First-principles data

We ran PBE+D3(BJ) on hexagonal hafnium ditelluride (P6₃mc) and found that its density is 8.234 g/cm³, its mean distance to the nearest neighbour is 2.871 Å, its lattice constant a is 3.882 Å, its lattice constant c is 13.40 Å and its mean distance from the Te site to its 3 nearest neighbours is 2.872 Å. When rhombohedral MgGePAs (R3m) is calculated with DFT (PBE), the density is 3.433 g/cm³, the mean distance to the nearest neighbour is 2.451 Å, the lattice constant a is 4.080 Å, the lattice constant c is 20.41 Å and the mean distance from the As site to its 4 nearest neighbours is 2.486 Å.